Calculated properties

the gas-phase reaction Hf(CH3O)3Cp + Si(OH)2(OSiH3)2 → Hf(OSi(OH)(OSiH3)2)(CH3O)2Cp + CH3OH, second reactant: a molecular model of a geminal silanol; surface modeled: silica by transition-state theory with Eckart tunneling on ωB97M-V//ωB97X-D3(BJ) (remark: not checked against measurements; overstated, as the saddle lies below the reactants) => base-10 logarithm of the high-pressure-limit probability of reaction per collision at 100 °C -2.5, base-10 logarithm of the high-pressure-limit probability of reaction per collision at 200 °C -3.9, base-10 logarithm of the high-pressure-limit probability of reaction per collision at 300 °C -4.8, base-10 logarithm of the high-pressure-limit probability of reaction per collision at 400 °C -5.4
the gas-phase reaction SiCl(CH3)3 + SiH3OSiOSiH3 → Si(CH3)3(SiCl(OSiH3)2), second reactant: a molecular model of a twofold Si, which is a silylene; surface modeled: silica by transition-state theory with Eckart tunneling on ωB97M-V//ωB97X-D3(BJ) (remark: not checked against measurements) => base-10 logarithm of the high-pressure-limit probability of reaction per collision at 100 °C -15.5, base-10 logarithm of the high-pressure-limit probability of reaction per collision at 200 °C -13.6, base-10 logarithm of the high-pressure-limit probability of reaction per collision at 300 °C -12.3, base-10 logarithm of the high-pressure-limit probability of reaction per collision at 400 °C -11.4
bare W(110) surface, reaction Mo(PhEt)2 → C16H19Mo* + H* (by C-H scission; Mo(PhEt)2 = bis(ethylbenzene)molybdenum) at a full inhibitor layer of 3-hexyne (bound by hexyne → C6H9* + ½ H2; 3.4 per nm²), less one molecule per cell,, 1.48 nm² slab cell, gas phase at 10 Pa by transition-state theory on rev-vdW-DF2//r²SCAN+rVV10 (remark: not checked against measurements; a structure isn't fully relaxed; with estimated vibrations) => base-10 logarithm of the reactive sticking coefficient, 250 °C -3.8
bare Mo(110) surface, reaction Mo(PhEt)2 → C16H19Mo* + H* (by C-H scission; Mo(PhEt)2 = bis(ethylbenzene)molybdenum) at a full inhibitor layer of bis(dimethylamino)dimethylsilane (bound by SiMe2(NMe2)2 → SiC6H17N2* + ½ H2; 2.0 per nm²), less one molecule per cell,, 1.54 nm² slab cell, gas phase at 10 Pa by transition-state theory on optB88-vdW//r²SCAN+rVV10 (remark: not checked against measurements; a spectator ligand has slipped on or left its metal; a structure isn't fully relaxed; with estimated vibrations) => base-10 logarithm of the reactive sticking coefficient, 250 °C 0.0
gas-phase reaction NH3 + Si(OH)(OSiH3)3 → H2O + Si(NH2)(OSiH3)3, second reactant: a molecular model of a lone silanol; surface modeled: silica by transition-state theory with Eckart tunneling on ωB97M-V//ωB97X-D3(BJ) (remark: not checked against measurements) => base-10 logarithm of the high-pressure-limit probability of reaction per collision at 100 °C -24.6, base-10 logarithm of the high-pressure-limit probability of reaction per collision at 200 °C -20.6, base-10 logarithm of the high-pressure-limit probability of reaction per collision at 300 °C -18.0, base-10 logarithm of the high-pressure-limit probability of reaction per collision at 400 °C -16.2
gas-phase CH$_{3}$CH$_{2}$I activation by Ru(CO)$_{4}$ through oxidative addition to yield Ru(C$_{2}$H$_{5}$)I(CO)$_{4}$ by transition-state theory with Eckart tunneling on ωB97M-V//ωB97X-D3(BJ) (remark: this method missed its lab check on rates; may be far slower at low pressure; backside and radical paths weren't searched) => base-10 logarithm of the high-pressure-limit probability of reaction per collision at 100 °C -14.4, base-10 logarithm of the high-pressure-limit probability of reaction per collision at 200 °C -12.6, base-10 logarithm of the high-pressure-limit probability of reaction per collision at 300 °C -11.5, base-10 logarithm of the high-pressure-limit probability of reaction per collision at 400 °C -10.6
bimolecular gas-phase exchange Zn(CH$_{3}$)$_{2}$ + SiH$_{2}$Cl$_{2}$ → Zn(CH$_{3}$)Cl + SiH$_{2}$ClCH$_{3}$ by transition-state theory with Eckart tunneling on ωB97M-V//ωB97X-D3(BJ) (remark: not checked against measurements) => base-10 logarithm of the high-pressure-limit probability of reaction per collision at 100 °C -18.8, base-10 logarithm of the high-pressure-limit probability of reaction per collision at 200 °C -15.9, base-10 logarithm of the high-pressure-limit probability of reaction per collision at 300 °C -13.9, base-10 logarithm of the high-pressure-limit probability of reaction per collision at 400 °C -12.6
gas-phase addition reaction of WOF$_{4}$ with CH$_{3}$OH giving W(CH$_{3}$O)(OH)F$_{4}$ by transition-state theory with Eckart tunneling on ωB97M-V//ωB97X-D3(BJ) (ωB97X-V for some structures) (remark: not checked against measurements; may be far slower at low pressure) => base-10 logarithm of the high-pressure-limit probability of reaction per collision at 100 °C -11.2, base-10 logarithm of the high-pressure-limit probability of reaction per collision at 200 °C -10.0, base-10 logarithm of the high-pressure-limit probability of reaction per collision at 300 °C -9.2, base-10 logarithm of the high-pressure-limit probability of reaction per collision at 400 °C -8.6
the gas-phase oxidative addition Ir(acac)(CO)2 + SiH4 → IrH(SiH3)(acac)(CO)2, acac: acetylacetonate by transition-state theory with Eckart tunneling on ωB97M-V//ωB97X-D3(BJ) (remark: this method missed its lab check on rates; may be far slower at low pressure) => base-10 logarithm of the high-pressure-limit probability of reaction per collision at 100 °C -12.1, base-10 logarithm of the high-pressure-limit probability of reaction per collision at 200 °C -10.4, base-10 logarithm of the high-pressure-limit probability of reaction per collision at 300 °C -9.2, base-10 logarithm of the high-pressure-limit probability of reaction per collision at 400 °C -8.4
gas-phase reaction H2O + Si(OCH3)(OSiH3)3 → CH3OH + Si(OH)(OSiH3)3, second reactant: a molecular model of a methoxy group; surface modeled: silica by transition-state theory with Eckart tunneling on ωB97M-V//ωB97X-D3(BJ) (remark: not checked against measurements) => base-10 logarithm of the high-pressure-limit probability of reaction per collision at 100 °C -18.1, base-10 logarithm of the high-pressure-limit probability of reaction per collision at 200 °C -15.6, base-10 logarithm of the high-pressure-limit probability of reaction per collision at 300 °C -13.9, base-10 logarithm of the high-pressure-limit probability of reaction per collision at 400 °C -12.6
gas-phase formation of SiH$_{2}$INHNH$_{2}$ and HI from SiH$_{2}$I$_{2}$ and N$_{2}$H$_{4}$ by protonolysis by transition-state theory with Eckart tunneling on ωB97M-V//ωB97X-D3(BJ) (remark: this method missed its lab check on rates) => base-10 logarithm of the high-pressure-limit probability of reaction per collision at 100 °C -6.3, base-10 logarithm of the high-pressure-limit probability of reaction per collision at 200 °C -6.1, base-10 logarithm of the high-pressure-limit probability of reaction per collision at 300 °C -6.0, base-10 logarithm of the high-pressure-limit probability of reaction per collision at 400 °C -5.8
gas-phase reaction Hf(CH3O)3Cp + cyclo[OSiH2OSiH2] → Hf(OSiH2OSiH2OCH3)(CH3O)2Cp, second reactant: a molecular model of a siloxane ring of two Si; surface modeled: silica by transition-state theory with Eckart tunneling on ωB97M-V//ωB97X-D3(BJ) (remark: not checked against measurements; in ωB97M-V at 300 °C it's limited by collisions, so only an upper bound; overstated, as the saddle lies below the reactants) => base-10 logarithm of the high-pressure-limit probability of reaction per collision at 100 °C 0.0, base-10 logarithm of the high-pressure-limit probability of reaction per collision at 200 °C 0.0, base-10 logarithm of the high-pressure-limit probability of reaction per collision at 300 °C 0.0, base-10 logarithm of the high-pressure-limit probability of reaction per collision at 400 °C 0.0
amorphous WO$_{3}$ slab with a surface OH density of 4.1 per nm², modeling the native oxide on tungsten, reaction O-H* + Hf(OiPr)4 → O-Hf(OiPr)3* + iPrOH (Hf(OiPr)4 = tetraisopropoxohafnium), 1.46 nm² slab cell, gas phase at 10 Pa by transition-state theory on r²SCAN+rVV10 (remark: this method missed its lab check on sticking probabilities; an upper limit; no saddle was found; one patch of a glass that a learned potential made) => base-10 logarithm of the reactive sticking coefficient, 250 °C 0.0
bare Ru(0001) surface, reaction Ru(dmbd)(CO)3 → Ru(dmbd)(CO)2* + CO* (Ru(dmbd)(CO)3 = tricarbonyl(2,3-dimethylbutadiene)ruthenium) at a full inhibitor layer of acetylacetone (enol) (bound by Hacac → C5H7O2* + ½ H2; 2.5 per nm²), less one molecule per cell,, 1.57 nm² slab cell, gas phase at 10 Pa by transition-state theory on r²SCAN+rVV10 (remark: not checked against measurements; a higher saddle may lie on the way; an upper limit; the rate leaves out the wait in a deeper state, so may be far too fast; with estimated vibrations) => base-10 logarithm of the reactive sticking coefficient, 250 °C 0.0
clean TiN(100), reaction [C4H9S]* + MoF6 → F* + [C4H9S]MoF5* at a full inhibitor layer of butanethiol (bound by BuSH → C4H9S* + ½ H2; 5.6 per nm²), 1.78 nm² slab cell, gas phase at 10 Pa by transition-state theory on rev-vdW-DF2//r²SCAN+rVV10 (remark: not checked against measurements; from a constrained structure, not a true saddle; the reference layer relaxed to a lower form; the top may be a constrained point on the way into the layer; with estimated vibrations) => base-10 logarithm of the reactive sticking coefficient, 400 °C -15.0
gas-phase abstraction Co(tmeda)Cl2 + CH3 → Co(tmeda)Cl + CH3Cl, tmeda: tetramethylethylenediamine by transition-state theory with Eckart tunneling on ωB97M-V//ωB97X-D3(BJ) (remark: not checked against measurements) => base-10 logarithm of the high-pressure-limit probability of reaction per collision at 100 °C -18.3, base-10 logarithm of the high-pressure-limit probability of reaction per collision at 200 °C -15.5, base-10 logarithm of the high-pressure-limit probability of reaction per collision at 300 °C -13.7, base-10 logarithm of the high-pressure-limit probability of reaction per collision at 400 °C -12.4
gas-phase reaction MoCl5 + cyclo[CH2SiH2CH2SiH2] → Mo(CH2SiH2CH2SiH2Cl)Cl4, second reactant: a molecular model of a carbosilane ring of two Si; surface modeled: a low-k organosilicate by transition-state theory with Eckart tunneling on ωB97M-V//ωB97X-D3(BJ) (ωB97X-V for some structures) (remark: not checked against measurements) => base-10 logarithm of the high-pressure-limit probability of reaction per collision at 100 °C -16.9, base-10 logarithm of the high-pressure-limit probability of reaction per collision at 200 °C -14.6, base-10 logarithm of the high-pressure-limit probability of reaction per collision at 300 °C -13.1, base-10 logarithm of the high-pressure-limit probability of reaction per collision at 400 °C -12.0
bare Cu(111), reaction Hf(NO3)4 → HfN4O12* (with its ring open) at a full inhibitor layer of acetylacetone (enol) (bound by Hacac → C5H7O2* + ½ H2; 2.7 per nm²), less one molecule per cell,, 1.48 nm² cell, gas at 10 Pa by transition-state theory on optB88-vdW//r²SCAN+rVV10 (remark: not checked against measurements; an upper limit; with estimated vibrations) => base-10 logarithm of the reactive sticking coefficient, 250 °C 0.0
amorphous Al2O3 with 7.2 OH per nm², reaction [C4H10O3P]* + Mo(CO)6 → [C4H10O3P]Mo(CO)5* + CO at a full inhibitor layer of butylphosphonic acid (bound by BuPO3H2 + OH* → PC4H10O3* + H2O; 5.4 per nm²), less one molecule per cell,, 1.11 nm² cell, gas at 10 Pa by transition-state theory on rev-vdW-DF2//r²SCAN+rVV10 (remark: not checked against measurements; no saddle was found; one patch of a glass that a learned potential made; the products lie above the transition state; the reference layer relaxed to a lower form; the slab has a lower form; with estimated vibrations) => base-10 logarithm of the reactive sticking coefficient, 250 °C -18.2
protonolysis channel of the gas-phase MoCl$_{4}$ + CH$_{3}$CH(CH$_{3}$)OH reaction leading to Mo(CH$_{3}$CH(CH$_{3}$)O)Cl$_{3}$ + HCl by transition-state theory with Eckart tunneling on ωB97M-V//ωB97X-D3(BJ) (remark: this method missed its lab check on rates; overstated, as the saddle lies below the reactants) => base-10 logarithm of the high-pressure-limit probability of reaction per collision at 100 °C -3.9, base-10 logarithm of the high-pressure-limit probability of reaction per collision at 200 °C -4.2, base-10 logarithm of the high-pressure-limit probability of reaction per collision at 300 °C -4.4, base-10 logarithm of the high-pressure-limit probability of reaction per collision at 400 °C -4.5
gas-phase formation of GeH$_{3}$Cl and H$_{2}$ from GeH$_{4}$ and HCl by protonolysis by transition-state theory with Eckart tunneling on ωB97M-V//ωB97X-D3(BJ) (remark: this method missed its lab check on rates) => base-10 logarithm of the high-pressure-limit probability of reaction per collision at 100 °C -26.2, base-10 logarithm of the high-pressure-limit probability of reaction per collision at 200 °C -21.2, base-10 logarithm of the high-pressure-limit probability of reaction per collision at 300 °C -17.9, base-10 logarithm of the high-pressure-limit probability of reaction per collision at 400 °C -15.5
amorphous SiO$_{2}$ with 4.1×10¹⁴ OH/cm², reaction O-H* + Ru(acac)3 → O-Ru(acac)2* + Hacac (Ru(acac)3 = tris(acetylacetonato)ruthenium) at a full inhibitor layer of (dimethylamino)trimethylsilane (bound by SiMe3(NMe2) + H* → SiC3H9* + C2H7N; 2.8 per nm²), 1.45 nm² slab cell, gas phase at 10 Pa by transition-state theory on rev-vdW-DF2//r²SCAN+rVV10 (remark: not checked against measurements; from a constrained structure, not a true saddle; one patch of a glass that a learned potential made; the slab has a lower form; with estimated vibrations) => base-10 logarithm of the reactive sticking coefficient, 250 °C -41.2
clean p(2×2)-reconstructed Si(100) surface with asymmetric dimers, reaction SnCl4 → SnCl3* + Cl*, 1.18 nm² slab cell, gas phase at 10 Pa by transition-state theory on optB88-vdW//r²SCAN+rVV10 (remark: r2SCAN+rVV10 missed its lab check on sticking probabilities; a lower, reacted state exists; an upper limit; no saddle was found) => base-10 logarithm of the reactive sticking coefficient, 250 °C 0.0
gas-phase formation of ZnClI and HCl from ZnCl$_{2}$ and HI by protonolysis by transition-state theory with Eckart tunneling on ωB97M-V//ωB97X-D3(BJ) (remark: this method missed its lab check on rates) => base-10 logarithm of the high-pressure-limit probability of reaction per collision at 100 °C -3.8, base-10 logarithm of the high-pressure-limit probability of reaction per collision at 200 °C -3.6, base-10 logarithm of the high-pressure-limit probability of reaction per collision at 300 °C -3.4, base-10 logarithm of the high-pressure-limit probability of reaction per collision at 400 °C -3.2